Cu (space group Fm-3m), cleavage through a sheet of Li on Cu sites in the (100) plane, 3.92 Li per nm² or 1 per 4 primitive cells of the plane, neutral cell, cut between atomic planes 1.79 Å apart by RPBE on rescaled r2SCAN geometries (remark: not checked against measurements) -> W_sep(with Li) − W_sep(pure) per Li atom for rigid cleavage -0.32 eV, critical stress σ_c for rigid cleavage, estimated at the r²SCAN peak-stress opening 16.3 GPa, peak traction change Δσ_max/σ_max,0 relative to the pure crystal (estimated at the r²SCAN peak opening) -10.7 %